Compound, Symmetry, Case, Functional, Work function φ [eV]
Ru2Be2Ga, I4/mmm, (001) surface, r²SCAN, 4.28
GaZr6N3, P21/m, (20-1) surface, LDA, 4.20
Ca3Cu4, Immm, (010) surface, r²SCAN, 2.75
SrPdAs, P63/mmc, (10-13) surface, r²SCAN, 3.31
Nb6OsPd, Pm-3, (111) surface, r²SCAN, 3.63
BaPd2Ga, Pnma, (010) surface, r2SCAN+rVV10, 3.31
V2Mo2C3, C2/m, (31-1) surface, r²SCAN, 4.21
Mn2VAl, Fm-3m, (110) surface, r²SCAN, 4.50
Zr6O, P-31m, (11-22) surface, r²SCAN, 3.39
Mn3Fe, Pmmm, (102) surface, r²SCAN, 4.29
Ca2Ir, I4/mcm, (101) surface, r²SCAN, 2.97
Ge3Te4, R-3m, (10-17) surface, r²SCAN, 4.97
D8₈ Mn5Si3, -, (0001) surface, r²SCAN, 3.46
ScAl2B6, P6/mmm, (10-11) surface, r2SCAN+rVV10, 4.27
Ce2FeRu3, R-3m, (12-32) surface, r2SCAN+rVV10, 3.34
Pd5AuTe, P4/mmm, (112) surface, r²SCAN, 5.00
rock salt yttrium bismuthide, Fm-3m, (001) surface, r2SCAN+rVV10, 4.00
MnGa2, P-1, (001) surface, r²SCAN, 4.19
In6Te7, P21/m, (102) surface, r2SCAN+rVV10, 5.04
Y3Ge7, Cmmm, (151) surface, r²SCAN, 3.84
Ti5NbC4, C2/m, (001) surface, r²SCAN, 3.10
Ca3EuO4, R-3m, (01-18) surface, r2SCAN+rVV10, 2.17
Ca2Pd3Cu, R-3m, (10-17) surface, r²SCAN, 3.18
La3Ni4P4, Immm, "(017) surface, no spin", r²SCAN, 3.56